First-principles data

Compound, Space group, Case, Method, Remark, Result
SiC, P6₃mc, "thallium substituting for silicon at a double Shockley-type stacking fault on (0001), (6,2) in Zhdanov notation,, polytype 4H, Zhdanov numbers along the outward normal of the Si face, net charge -1", r2SCAN (VASP), -, Bader charge of Tl at the site nearest the fault plane 0.8 e; distance from Tl on the site closest to the fault plane to its nearest C neighbor 2.162 angstrom; off-center displacement of Tl at the site closest to the fault plane 0.01 angstrom; QTAIM charge of Tl at a site remote from the fault 0.8 e; smallest thallium–carbon separation well away from the fault 2.163 angstrom; off-site shift Δr(Tl) at a site remote from the fault 0.01 angstrom
C, Fd-3m, "thallium on a carbon site at a coherent twin boundary (CTB) on (111), q = -1", r²SCAN, -, Bader charge of Tl at the site nearest the fault plane 0.92 e; shortest interatomic distance from Tl at the site adjacent to the fault plane (closest site) 1.923 angstrom; QTAIM charge of Tl at a site remote from the fault 0.94 e; d_NN(Tl) far from the fault 1.928 angstrom
Ge, Fd-3m, "Tl_Ge at the (111) intrinsic stacking fault, q = -1", r2SCAN (VASP), -, Bader charge of Tl at the site nearest the fault plane 0.0 e; distance from Tl on the site closest to the fault plane to its nearest Ge neighbor 2.594 angstrom; off-center displacement of Tl at the site closest to the fault plane 0.02 angstrom; QTAIM charge of Tl at a site remote from the fault 0.0 e; smallest thallium–germanium separation well away from the fault 2.583 angstrom; off-site shift Δr(Tl) at a site remote from the fault 0.00 angstrom
an extra Tl atom in organosilicate glass (SiCOH) with two methyl groups to three Si, -, "charge +2, mean over cells' lowest sites", r²SCAN, the glass is a bond-switching model; charge or spin leaves the guest in some cells, net atomic charge of Tl from Bader analysis 0.86 e; net magnetic moment (spin) 1 Bohr magnetons